Simulation summary

Task: estimate the HSE06-D3(BJ)//r2SCAN+rVV10 result for the reaction O-H* + Ru(tmm)(CO)3 → O-Ru(CO)3(tmm·H)* (Ru(tmm)(CO)3 = tricarbonyl(trimethylenemethane)ruthenium) at a full inhibitor layer of tris(dimethylamino)(methyl)silane (bound by SiMe(NMe2)3 + H* → SiC5H15N2* + C2H7N; 1.4 per nm²) on amorphous SiO2 with 4.1×10¹⁴ OH/cm² (1.45 nm² cell) (remark: not checked against measurements; from a constrained structure, not a true saddle; one patch of a glass that a learned potential made; the slab has a lower form).
Answer: transition-state energy (relative to the separated reactants) 0.95 eV, activation barrier (from the adsorbed state) 1.65 eV and shift of the transition-state energy by the inhibitor (inhibited less uninhibited surface, each at its best site) 0.83 eV